DFT results

formula & space group & theory & Debye temperature Θ$_D$ from the average sound velocity [K] \\
\hline
Ti$_2$Si$_3$ & #43 & PBEsol & 544.1 \\